amorphous In-Ga-Zn oxide (In:Ga:Zn = 1:3:6), O atom (of a hydroxyl; neighbours Ga at 1.96 Å (which has 5 O), Zn at 2.00 Å (4 O); H at 0.976 Å; 0.98 Å from the defect) at interstitial H (charge +1; as a hydroxyl; nearest metals Ga at 2.4 Å, Zn at 2.6 Å, Zn at 2.6 Å, Ga at 2.8 Å and Zn at 3.1 Å)
functional: r2SCAN with a full core hole
remark: such values missed their lab check; a learned potential made the glass
defect-induced shift of the same atom's O K-edge onset: 1.94 eV
O K-edge XAS spectral centroid relative to that of the same atom in the absence of the defect: 1.06 eV

amorphous oxide of Ga and Zn in the atomic ratio 1:2, O atom (neighbours Zn at 1.93 Å (which has 4 O), Zn at 1.94 Å (4 O), Zn at 1.96 Å (4 O), Zn at 2.05 Å (5 O); 2.56 Å from the defect) at an O vacancy (charge 0; the missing O was bonded to 1 Ga and 3 Zn; nearest metals Ga at 1.4 Å, Zn at 1.6 Å, Zn at 2.2 Å, Zn at 2.3 Å and Zn at 3.2 Å)
functional: r2SCAN with a full core hole
remark: such values missed their lab check; a learned potential made the glass
defect-induced shift of the same atom's O K-edge onset: -0.11 eV
O K-edge XAS spectral centroid relative to that of the same atom in the absence of the defect: -0.15 eV

non-crystalline In–Ga–Zn oxide with [In]:[Ga]:[Zn] = 4:1:1, O atom (of a hydroxyl; neighbours Zn at 2.06 Å (which has 4 O), Zn at 2.15 Å (4 O), In at 2.25 Å (6 O); H at 0.973 Å; 0.97 Å from the defect) at interstitial H (charge +1; as a hydroxyl; nearest metals Zn at 2.4 Å, Zn at 2.5 Å, In at 2.6 Å, Ga at 2.6 Å and Ga at 2.8 Å)
functional: LAK with a full core hole on r2SCAN geometries
remark: such values missed their lab check; a learned potential made the glass
defect-induced shift of the same atom's O K-edge onset: 2.38 eV
O K-edge XAS spectral centroid relative to that of the same atom in the absence of the defect: 0.67 eV

amorphous oxide of In and Ga in the atomic ratio 2:1, O atom (neighbours Ga at 1.88 Å (which has 5 O), In at 2.07 Å (5 O), In at 2.22 Å (6 O); 3.53 Å from the defect) at an O vacancy (charge +2; the missing O was bonded to 2 In and 1 Ga; nearest metals Ga at 2.6 Å, In at 2.6 Å, In at 2.8 Å, In at 3.2 Å and In at 3.4 Å)
functional: r2SCAN with half a core hole
remark: such values missed their lab check; a learned potential made the glass; includes a lasting rearrangement of the glass
defect-induced shift of the same atom's O K-edge onset: -0.38 eV
O K-edge XAS spectral centroid relative to that of the same atom in the absence of the defect: -0.12 eV

non-crystalline In–Ga–Zn oxide with [In]:[Ga]:[Zn] = 1:3:2, O atom (of a hydroxyl; neighbours Ga at 1.91 Å (which has 4 O), Zn at 2.02 Å (4 O), In at 2.53 Å (5 O); H at 0.975 Å; 0.98 Å from the defect) at interstitial H (charge +1; as a hydroxyl; nearest metals Ga at 2.4 Å, Zn at 2.5 Å, Ga at 2.9 Å, In at 3.0 Å and In at 3.0 Å)
functional: r2SCAN with a full core hole
remark: such values missed their lab check; a learned potential made the glass
defect-induced shift of the same atom's O K-edge onset: 2.39 eV
O K-edge XAS spectral centroid relative to that of the same atom in the absence of the defect: 0.79 eV

amorphous oxide of In and Ga in the atomic ratio 1:1, O atom (neighbours Ga at 1.87 Å (which has 5 O), In at 2.09 Å (5 O), In at 2.12 Å (5 O); 2.28 Å from the defect) at an O vacancy (charge +2; the missing O was bonded to 2 In and 2 Ga; nearest metals Ga at 2.0 Å, Ga at 2.1 Å, In at 2.4 Å, In at 2.5 Å and Ga at 3.2 Å)
functional: r2SCAN with half a core hole
remark: such values missed their lab check; a learned potential made the glass
defect-induced shift of the same atom's O K-edge onset: 0.34 eV
O K-edge XAS spectral centroid relative to that of the same atom in the absence of the defect: -0.12 eV

non-crystalline In–Ga–Zn oxide with [In]:[Ga]:[Zn] = 1:2:1, O atom (neighbours Ga at 1.95 Å (which has 4 O), Ga at 1.95 Å (4 O), In at 2.25 Å (5 O), Zn at 2.32 Å (4 O); 1.58 Å from the defect) at an O vacancy (charge +2; the missing O was bonded to 1 In, 1 Ga and 1 Zn; nearest metals Ga at 1.9 Å, Zn at 2.1 Å, In at 3.0 Å, In at 3.1 Å and In at 3.4 Å)
functional: r2SCAN with half a core hole
remark: such values missed their lab check; a learned potential made the glass; the structure isn't a minimum in HSE06; includes a lasting rearrangement of the glass
defect-induced shift of the same atom's O K-edge onset: 0.27 eV
O K-edge XAS spectral centroid relative to that of the same atom in the absence of the defect: -0.45 eV

amorphous oxide of In and Ga in the atomic ratio 3:1, O atom (of a hydroxyl; neighbours In at 2.19 Å (which has 6 O), In at 2.24 Å (6 O), In at 2.48 Å (6 O); H at 0.979 Å; 0.98 Å from the defect) at interstitial H (charge +1; as a hydroxyl; nearest metals In at 2.5 Å, In at 2.7 Å, In at 2.9 Å, In at 3.0 Å and In at 3.1 Å)
functional: r2SCAN with a full core hole
remark: such values missed their lab check; a learned potential made the glass
defect-induced shift of the same atom's O K-edge onset: 2.22 eV
O K-edge XAS spectral centroid relative to that of the same atom in the absence of the defect: 0.76 eV

non-crystalline In–Ga–Zn oxide with [In]:[Ga]:[Zn] = 1:4:1, O atom (of a hydroxyl; neighbours Ga at 1.97 Å (which has 5 O), Ga at 2.03 Å (5 O); H at 0.976 Å; 0.98 Å from the defect) at interstitial H (charge +1; as a hydroxyl; nearest metals Ga at 2.5 Å, Ga at 2.5 Å, Ga at 2.7 Å, Ga at 2.7 Å and Ga at 2.8 Å)
functional: r2SCAN with a full core hole
remark: such values missed their lab check; a learned potential made the glass
defect-induced shift of the same atom's O K-edge onset: 1.71 eV
O K-edge XAS spectral centroid relative to that of the same atom in the absence of the defect: 0.64 eV

amorphous oxide of Ga and Zn in the atomic ratio 2:1, O atom (neighbours Ga at 1.84 Å (which has 4 O), Ga at 1.87 Å (4 O), Zn at 2.06 Å (2 O); 3.32 Å from the defect) at an O vacancy (charge 0; the missing O was bonded to 2 Ga and 2 Zn; nearest metals Zn at 1.6 Å, Zn at 1.6 Å, Ga at 1.9 Å, Ga at 2.5 Å and Ga at 3.5 Å)
functional: r2SCAN with a full core hole
remark: such values missed their lab check; a learned potential made the glass
defect-induced shift of the same atom's O K-edge onset: -0.50 eV
O K-edge XAS spectral centroid relative to that of the same atom in the absence of the defect: -0.06 eV

a-InGaZnO4 cooled at a rate of 3 × 10¹² K/s, O atom (neighbours Ga at 1.86 Å (which has 4 O), Ga at 1.89 Å (4 O), In at 2.17 Å (4 O); 2.4 Å from the defect) at an O vacancy (charge 0; the missing O was bonded to 2 In and 1 Ga; nearest metals In at 1.4 Å, In at 2.3 Å, Ga at 2.4 Å, In at 3.1 Å and Zn at 3.2 Å)
functional: r2SCAN with half a core hole
remark: such values missed their lab check; a learned potential made the glass
defect-induced shift of the same atom's O K-edge onset: -0.51 eV
O K-edge XAS spectral centroid relative to that of the same atom in the absence of the defect: 0.05 eV

non-crystalline In–Ga–Zn oxide with [In]:[Ga]:[Zn] = 2:2:1, O atom (of a hydroxyl; neighbours Zn at 2.04 Å (which has 5 O), In at 2.23 Å (6 O), In at 2.38 Å (7 O); H at 0.970 Å; 0.97 Å from the defect) at interstitial H (charge +1; as a hydroxyl; nearest metals In at 2.5 Å, In at 2.7 Å, In at 2.7 Å, In at 2.7 Å and Zn at 2.7 Å)
functional: LAK with a full core hole on r2SCAN geometries
remark: such values missed their lab check; a learned potential made the glass; includes a lasting rearrangement of the glass
defect-induced shift of the same atom's O K-edge onset: 2.36 eV
O K-edge XAS spectral centroid relative to that of the same atom in the absence of the defect: 1.04 eV